DFT results

- Σ27 (115)[1-10] symmetric tilt grain boundary in bcc Mo: r2SCAN minimum Mo-Mo distance 2.48 angstrom
- (11-23) twin grain boundary in WC-structured MoP: r2SCAN minimum Mo-Mo distance 2.86 angstrom, minimum Mo-P distance 2.34 angstrom, minimum P-P distance 2.45 angstrom
- (305)[010] symmetric tilt grain boundary in C11b MoSi2: r2SCAN (remark: a lower structure may exist) minimum Mo-Mo distance 3.02 angstrom, minimum Mo-Si distance 2.44 angstrom, minimum Si-Si distance 2.24 angstrom